Computed values

Within WC, TaNb4VN6 [P4/mmm, tetragonal] (pressure: 10 GPa) is found to have a net moment of 0.07 μB/atom. Within r2SCAN+rVV10, MoSn2S6 [C2/m, monoclinic] (-2% axial strain in the [100] direction) is found to have a net moment of 0.21 μB/atom. Within PBEsol, Mn2FeTe3 [R-3c] (-1.5% biaxial strain in the (0001) plane) is found to have a net moment of 1.25 μB/atom. Within PBEsol, MnFePt6 [P4/mmm, tetragonal] is found to have a net moment of 1.09 μB/atom. Ba2RuSnO6 [P4/mmm] was studied in revTPSS, where its net moment equals 0.21 μB/atom. SrCaTiMnO6 [Pmmm] (+1.5% biaxial strain in the (001) plane) was studied in RPBE, where its net moment equals 0.30 μB/atom. MnCoPt3Pd3 [P-4m2] was studied in WC, where its net moment equals 0.96 μB/atom. Within r2SCAN, Sr3CoIrO6 [C2/c] is found to have a net moment of 0.36 μB/atom. Within PBEsol, a two-dimensional structure of CuNiO4 is found to have a net moment of 0.13 μB/atom. Within PBEsol, MnCoPt [I4mm] is found to have a net moment of 0.00 μB/atom. nickel(II) carbonate (NiCO3) [R-3c, rhombohedral] was studied in LAK, where its net moment equals 0.00 μB/atom. Within PBEsol, FeNi3B4 [Pm, monoclinic] (strained +3.6% in shear between [010] and [001]) is found to have a net moment of 0.06 μB/atom. Heusler Co2MnGa [Fm-3m, cubic] was studied in PBE, where its net moment equals 1.03 μB/atom. In experiments on it, the saturation moment per atom is 1.01 μB (L21, spontaneous magnetisation at 4.2 or 5 K). ZrMoCo6 [Pmm2, orthorhombic] was studied in LAK, where its net moment equals 0.95 μB/atom. Within r2SCAN, CoNiRh4S8 [F-43m] (remark: doubtful) is found to have a net moment of 0.09 μB/atom. Within LDA, SbVSe4 [P63/mmc, hexagonal] (-3.6% biaxial strain parallel to (0001)) is found to have a net moment of 0.10 μB/atom.